Calculated properties

Task: estimate the DFT-r2SCAN result for orthorhombic Au3GeBi [Imma].
Answer: avg. Bader vol. (Au) 22.0 Å³, avg. Bader vol. (Ge) 16.6 Å³ and avg. Bader vol. (Bi) 26.4 Å³

Q: What does DFT-r2SCAN give for tetragonal GaMnSc2C [P4/mmm]?
A: The logarithmic volume derivative of the magnetic moment is 0.77 and the bulk modulus (K) is 109 GPa.

Task: estimate the DFT-r2SCAN result for orthorhombic GaCu4Ge [Cmcm].
Answer: interband ε2 at 3 eV 8.8 and interband ε2 at 5 eV 8.3

Q: What does DFT-r2SCAN give for CaMgAu4Zn2 [R-3m]?
A: The modulus of rigidity (G) is 22.2 GPa, the Young's modulus E is 60.4 GPa, the Poisson's ratio (μ) is 0.36, the density ρ is 10.9 g/cm^3, the bulk modulus (K) is 63.9 GPa and the universal anisotropy index A^U is 3.5.

Q: What does DFT-r2SCAN give for CaLaMgAl2Si3O12(OH) [P21/m]?
A: The bandgap (r2SCAN, SOC not included) is 5.23 eV.

Task: estimate the r²SCAN+U result for sigma-Ni2P2O7.
Answer: nickel 3d occupation number per atom 8.2, normalized first moment of the occupied Ni 3d projected density of states about the VBM -2.35 eV, phosphorus 3p occupation number per atom 1.1, normalized first moment of the occupied P 3p projected density of states about the VBM -5.91 eV, oxygen 2p occupation number per atom 5.1 and normalized first moment of the occupied O 2p projected density of states about the VBM -3.36 eV

Task: estimate the DFT-r2SCAN result for Mg6AgIn2 [P-62m].
Answer: electronic DOS at the Fermi energy 0.35 per eV per atom

Q: What does DFT-r2SCAN give for CoPdAl2 [P4/mmm]?
A: The dNN(Co–Al) is 2.57 Å and the dNN(Pd–Al) is 2.57 Å.